Simulation summary

According to r2SCAN, CuCoCr3Te6 (P312, no. 149) has a net magnetic moment of 0.92 μB per atom.

According to r2SCAN, Tl4O(CO3) (P2_1, no. 4) has a net magnetic moment of 0.00 μB per atom.

According to r²SCAN+U, GaVO3 (P-1, no. 2) has a net magnetic moment of 0.00 μB per atom.

According to optB86b-vdW, As2TeS2 (C2/c, no. 15) has a net magnetic moment of 0.00 μB per atom.

According to r²SCAN+rVV10, Li2PmTl (Fm-3m) (remark: 4f moments left out) has a net magnetic moment of 0.00 μB per atom.

At the r2SCAN level, Sc5Si2 (C2/m, no. 12) shows a net magnetic moment of 0.00 μB per atom.

At the r2SCAN level, GaSnO2 (R-3m, no. 166) shows a net magnetic moment of 0.00 μB per atom.

At the r2SCAN level, NaMgScTeO6 (P2_1, no. 4) shows a net magnetic moment of 0.00 μB per atom.

At the r2SCAN level, CoNi6Ga (P4/mmm, no. 123) shows a net magnetic moment of 0.66 μB per atom.

According to r2SCAN, Hf3V8Cr (P-4m2) has a net magnetic moment of 0.00 μB per atom.

At the r2SCAN level, Mn4Ni2Cu2N (I4/mmm, no. 139) shows a net magnetic moment of 0.06 μB per atom.

At the r²SCAN+rVV10 level, Y2Ti3Mo5O24 (P1, no. 1) shows a net magnetic moment of 0.00 μB per atom.

At the r2SCAN level, Sr5PtC2S2 (Cmcm, no. 63) (remark: the magnetic order is undecided) shows a net magnetic moment of 0.18 μB per atom.

According to r2SCAN, CaY2O4 (I-42d, no. 122) has a net magnetic moment of 0.00 μB per atom.

According to r2SCAN, Nb7C2 (Cmc21) has a net magnetic moment of 0.00 μB per atom.

At the r²SCAN+U level, SrCoO2F (Imma, no. 74) shows a net magnetic moment of 0.00 μB per atom.

According to r²SCAN+rVV10, Nb2Ni3P4 (P2_1/m, no. 11) has a net magnetic moment of 0.00 μB per atom.

According to r2SCAN, Mn2Ir (Cmcm, no. 63) has a net magnetic moment of 0.00 μB per atom.

According to r²SCAN+U+rVV10, CoSbF6 (P1, no. 1) has a net magnetic moment of 0.00 μB per atom.

At the r2SCAN level, CuGaGe2As4 (I-4, no. 82) shows a net magnetic moment of 0.00 μB per atom.

According to r2SCAN, Zr5Os2B8 (Immm, no. 71) (remark: the magnetic order is undecided) has a net magnetic moment of 0.00 μB per atom.

According to r²SCAN+rVV10, Ni3InP5 (P212121) has a net magnetic moment of 0.00 μB per atom.

According to r²SCAN+rVV10, YScHfSe5 (P1, no. 1) has a net magnetic moment of 0.00 μB per atom.

At the r²SCAN+rVV10 level, ZrF4 (Cmme) shows a net magnetic moment of 0.00 μB per atom.